| compound | system | theory | remark | result |
|---|---|---|---|---|
| splitting of chemisorbed Ta(CH₃)₃Cl into adsorbed Ta(CH₃)₃ and a chlorine adatom on Al-terminated Al₃Ta(110) | - | harmonic transition-state theory on RPBE//rev-vdW-DF2 | - | log10 of the forward rate constant in s⁻¹ (200 °C) 8.9; log10 of the forward rate constant in s⁻¹ (300 °C) 9.6; log10 of the forward rate constant in s⁻¹ (400 °C) 10.2; log10 of the backward rate constant in s⁻¹ (300 °C, per site at unit coverages) 9.5 |
| amorphous In-Ga-Zn oxide (In:Ga:Zn = 5:1:6) | In atom (bonded to 5 O; to 6 O without the defect; 2.78 Å from the defect) at an O vacancy (charge +2; the missing O was bonded to 4 In; nearest metals In at 1.8 Å, In at 2.2 Å, In at 2.2 Å, In at 2.8 Å and In at 3.6 Å) | r2SCAN | such values missed their lab check, which had only other elements; a learned potential made the glass; includes a lasting rearrangement of the glass | quadrupole coupling C_Q of ¹¹⁵In 245 MHz; field-gradient asymmetry η 0.70 |
| gas-phase ion-pair dissociation e⁻ + CClBr₂I → CClBr₂⁺ + I⁻ + e⁻ | - | PBE0-D3(BJ)//ωB97X-D3(BJ) | not checked against measurements | thermochemical threshold energy at 0 K 6.48 eV |
| pristine Ru(0001) surface | reaction AlMe3 → AlMe2* + Me* (dissociative adsorption), 1.01 nm² surface cell | r2SCAN+rVV10 | this method missed its lab check on barriers; no saddle was found; the barrier from the intact adsorbed state is unknown | activation barrier (from the start of the path) 0.00 eV |